Calculated properties

## zinc-blende ZnSe (F-43m), (110) surface, 4.0 Å film
DFT-PBEsol results
specific surface energy: 0.3 J/m²
observed: surface energy = 0.6 J/m² ((110) face, fracture energy, fracture experiments)

## NiAs-type titanium monosulfide(10-10) surface, 11.1 Å thick
DFT-PBE results
D(E) averaged from about 0.2 eV below to about 0.2 eV above EF: 0.811 states/eV per atom

## Ta2VC3(010) surface (No. 71), 4.4 Å thick
DFT-PBEsol results
average nearest-neighbor distance: 2.089 Å
z_max − z_min of the slab's atomic positions: 2.380 Å
closest atom–atom distance: 2.061 Å

## Ga2Al4As2PSb3 (No. 6), Sn-on-Ga substitution (next to 1 As, 1 P and 2 Sb), substitution level 1/4
DFT-PBE results
remark: doubtful: it includes the strain energy of another functional's geometry
substitution energy E_sub: 1.1 eV